PBEsol on r²SCAN+rVV10 geometries run on t-HfO2 (100) slab in vacuum (P42/nmc, 3 cation layers), indexed on a 3.6 × 3.6 × 5.2 Å cell, bare (remark: not checked against measurements) finished: relative energy of the parent bulk polymorph, referenced to bulk monoclinic P21/c = 134.8 meV per cation
one-shot HSE06 on r²SCAN+rVV10 orbitals and geometries run on t-Hf0.5Zr0.5O2 (001) slab in vacuum (P42/nmc, 6 cation layers), indexed on a 3.6 × 3.6 × 5.2 Å cell, Hf and Zr in alternate planes, in-plane lattice relaxed, with areas as cut, bare (remark: not checked against measurements) finished: relative energy of the parent bulk polymorph, referenced to bulk monoclinic P21/c = 125.5 meV per cation
r²SCAN+rVV10 run on isolated slab with 3 metal-atom layers built from bulk ferroelectric Pca21 ZrO2 in the (011) orientation, polar axis c, bare, faces named by its polarization as cut (remark: not checked against measurements) finished: relative energy of the parent bulk polymorph, referenced to bulk monoclinic P21/c = 34.8 meV per cation